First-principles data

cubic Sr2PdAg(110) surface in Fm-3m, t_film = 5.3 Å / r²SCAN (remark: doubtful) / work function: 2.3 eV
tetragonal Nb3Pd2(101) surface in I4/mmm, t_film = 11.0 Å / r²SCAN+SOC / work function: 4.2 eV
MoPd5, (10-10) film, about 8 Å thick ({11-20} on the underlying hexagonal axes), with Pt for the outermost Pd / WC / work function: 5.1 eV
Cs2UBr6 in Fm-3m, (111) surface, 12.7 Å film / r²SCAN (remark: doubtful) / work function: 4.4 eV